DFT results

the study of adsorption in HSE06 (starting from r2SCAN's structures) run on Zr15WN16(10-10) surface (P-3m1, No. 164) finished: N adsorption energy (HSE06) = -1.41 eV